Computed values

a dielectric-dependent hybrid+SOC predicts that the β-(In0.125Ga0.875)2O3–β-(Al0.75Ga0.25)2O3 heterointerface grown on β-Al1.25In0.25Ga0.5O3(010) has an electron barrier from the first layer into the second of 1.78 eV, a theoretical first layer's gap of 4.89 eV and a theoretical second layer's gap of 6.80 eV. HSE06+SOC predicts that the InAs–In0.5625Al0.4375As0.875Sb0.125 heterointerface grown on In0.75Al0.25As(001) has an electron barrier from the first layer into the second of 0.559 eV, a hole barrier from the first layer into the second of 0.123 eV, a theoretical first layer's gap of 0.316 eV and a theoretical second layer's gap of 0.998 eV.